formula, space group, method, density of states within about 0.2 eV of the Fermi level [states/eV per atom], mean Fermi velocity [10⁵ m/s], spin polarisation near the Fermi level [%], elastic constant C11 [GPa], elastic constant C12 [GPa], elastic constant C44 [GPa]
HfMnCuRh, F-43m, PBEsol, 0.775, 3.973, -10.13, 155.7, 162.5, 65.63